Compound; Symmetry; System; Method; Remark; Result
rock-salt ZrC; -; substitutional sodium impurity at the zirconium site, 1 of 16 replaced; r²SCAN; -; density of states within about 0.4 eV of the Fermi level 0.262 states/eV per atom
tetragonal Ti2NbMo5; I4/mmm, tetragonal; neutral niobium on the molybdenum site (next to 8 Mo), supercell size: 32 atoms; SOGGA11; -; density of states within about 0.4 eV of the Fermi level 1.018 states/eV per atom
LaPd8Cu4; C2/m; neutral Pd interstitial, 26-atom cell; HSE06; -; density of states within about 0.4 eV of the Fermi level 0.304 states/eV per atom
tetragonal LaAuBi2; P4/nmm, tetragonal; -; SOGGA; -; density of states within about 0.4 eV of the Fermi level 0.413 states/eV per atom
tetragonal Au6Cu; P4/mmm, tetragonal; neutral gold monovacancy (12-fold site), supercell size: 28 atoms; r2SCAN+D3(BJ); -; density of states within about 0.4 eV of the Fermi level 0.249 states/eV per atom
La5CSe4; I4; neutral La interstitial, 40-atom cell; PBEsol; -; density of states within about 0.4 eV of the Fermi level 0.479 states/eV per atom
monoclinic Co2NiPt3Si6; Pm, monoclinic; -; HSE06; -; density of states within about 0.4 eV of the Fermi level 0.180 states/eV per atom
monoclinic In2Ga2N3As; Cm, monoclinic; -; HSE12s; -; density of states within about 0.4 eV of the Fermi level 0.083 states/eV per atom
hexagonal Fe2CoNi; P-6m2, hexagonal; neutral iron on the cobalt site, supercell size: 36 atoms; PBEsol; doubtful; "density of states within about 0.4 eV of the Fermi level 1.493 states/eV per atom; spin polarisation near the Fermi level 7.92 %; net spin moment of the cell 47.95 μB; largest spin moment on one atom 2.138 μB"
tetragonal RbMnSe2; I-4m2, tetragonal; -; r²SCAN; -; "density of states within about 0.4 eV of the Fermi level 0.462 states/eV per atom; spin polarisation near the Fermi level 97.57 %; largest spin moment on one atom 4.070 μB"
cubic Cr; Im-3m, cubic; substitutional cobalt impurity, dopant: Co, 3.12%; SCAN+rVV10; doubtful; "density of states within about 0.4 eV of the Fermi level 0.310 states/eV per atom; spin polarisation near the Fermi level 31.80 %; net spin moment of the cell 3.185 μB; largest spin moment on one atom 2.012 μB"
monoclinic ZrTiSn2S8; P2/m, monoclinic; -; HSE06+D3(BJ); doubtful: the average over energy may be far from the value at the Fermi level itself, and can even change the other way; density of states within about 0.4 eV of the Fermi level 0.029 states/eV per atom
Cu4MnTe2Se2; C2; -; PBEsol; -; "density of states within about 0.4 eV of the Fermi level 0.415 states/eV per atom; spin polarisation near the Fermi level 50.15 %; largest spin moment on one atom 3.324 μB; energy of mixing from Cu4MnSe4 and Cu4MnTe4 in the I-42m structure 3.363 meV/atom"
Sc4Pt2PdCu; R-3m; Ga substituting for Pt, 1 in 8; r²SCAN; -; density of states within about 0.4 eV of the Fermi level 0.582 states/eV per atom
monoclinic Ca3Ga4Al2; C2/m, monoclinic; neutral oxygen at an interstitial site, supercell size: 27 atoms; HISS; -; density of states within about 0.4 eV of the Fermi level 0.214 states/eV per atom
monoclinic Y5HfP6; C2/m, monoclinic; -; BLYP; -; density of states within about 0.4 eV of the Fermi level 0.192 states/eV per atom